Calculated properties

We ran r2SCAN+rVV10 on an O vacancy near the interface of amorphous SiO2 on single-layer MoS2 (3.2 Å into the amorphous SiO2 from interface 1, total charge 0, reaction: Si-Si + H2O → Si-OH + H-Si) (remark: one path at one site in one model; an end point may not be fully relaxed; may include a change elsewhere in the stack; not checked against measurements) and found that its apparent reaction barrier measured from the isolated neutral site and gaseous H2O is 0.49 eV and its E_FS relative to neutral site + H2O(g) is -1.97 eV.